single W adatom on the W_0.75Ta_0.25 surface alloy on W(110) (alloyed in the top layer only) / r2SCAN+rVV10 (remark: the added element's arrangement is assumed) / nearest-neighbour distance to W at the preferred adsorption site: 2.46 Å / adsorption height at the most stable site, measured from the clean surface's topmost atom: 1.74 Å / Bader charge at the preferred adsorption site: -0.28 e / magnitude of the adatom's Hirshfeld magnetic moment (spin only) at the lowest-energy site: 0.00 μ_B